According to DFT-r2SCAN, Sr3LaSi8 (P-4m2) has a shear modulus of 45 GPa and a Young's modulus of 110 GPa.
At the r²SCAN+rVV10 level, Mg2CdSb2 (P42/nmc) shows a shear modulus of 18 GPa and a Young's modulus of 47 GPa.
According to DFT-r2SCAN, Mn2GeSi (P21) has a shear modulus of 92 GPa and a Young's modulus of 227 GPa.
According to DFT-r2SCAN, hexagonal Mg7Ga3 (P63mc) has a shear modulus of 22 GPa and a Young's modulus of 57 GPa.
According to DFT-r2SCAN, monoclinic Y3ON (C2/m) has a shear modulus of 60 GPa and a Young's modulus of 152 GPa.
At the r²SCAN+rVV10 level, orthorhombic InSiAs (Imm2) shows a shear modulus of 38 GPa and a Young's modulus of 95 GPa.
At the DFT-r2SCAN level, Cu2SiTe3 (Cc) shows a shear modulus of 29 GPa and a Young's modulus of 74 GPa.
At the DFT-r2SCAN level, rhombohedral Bi2Se2S (R-3m) shows a shear modulus of 15 GPa and a Young's modulus of 37 GPa.
At the DFT-r2SCAN level, orthorhombic HfCuSi (Pnma) shows a shear modulus of 95 GPa and a Young's modulus of 238 GPa.
At the DFT-r2SCAN level, orthorhombic BeGa2O4 (Pnma) shows a shear modulus of 62 GPa and a Young's modulus of 158 GPa.
At the DFT-r2SCAN level, cubic SrTcO3 (Pm-3m) shows a shear modulus of 96 GPa and a Young's modulus of 246 GPa.
At the DFT-r2SCAN level, tetragonal NbNF (I41md) shows a shear modulus of 34 GPa and a Young's modulus of 93 GPa.
At the DFT-r2SCAN level, rhombohedral HgZnTi2O6 (R3) shows a shear modulus of 66 GPa and a Young's modulus of 174 GPa.
According to DFT-r2SCAN, cubic TiMn3 (Fm-3m) has a shear modulus of 59 GPa and a Young's modulus of 142 GPa.
According to r²SCAN+rVV10, Ga2Se5 (C2/m) has a shear modulus of 16 GPa and a Young's modulus of 39 GPa.
According to r²SCAN+rVV10, In7AlSb8 (F-43m) has a shear modulus of 23 GPa and a Young's modulus of 60 GPa.
At the DFT-PBEsol level, cubic K2TlSbTe3 (P213) shows a shear modulus of 7 GPa and a Young's modulus of 18 GPa.
At the DFT-r2SCAN level, tetragonal Pb4Lu2O7 (P-42m) shows a shear modulus of 21 GPa and a Young's modulus of 51 GPa.
According to DFT-r2SCAN, hexagonal Hf2IrAl3 (P63/mmc) has a shear modulus of 104 GPa and a Young's modulus of 257 GPa.
At the DFT-r2SCAN level, orthorhombic Ba4Ru3O15 (Cmc21) shows a shear modulus of 13 GPa and a Young's modulus of 34 GPa.
At the DFT-r2SCAN level, hexagonal InTiS2 (P63/mmc) shows a shear modulus of 24 GPa and a Young's modulus of 62 GPa.
According to r²SCAN+rVV10, rhombohedral TlMg2SbO6 (R3) has a shear modulus of 70 GPa and a Young's modulus of 181 GPa.
At the r²SCAN+rVV10 level, orthorhombic Li2GeS3 (Imm2) shows a shear modulus of 15 GPa and a Young's modulus of 40 GPa.
According to r²SCAN+rVV10, orthorhombic RhH3 (Cmcm) has a shear modulus of 22 GPa and a Young's modulus of 59 GPa.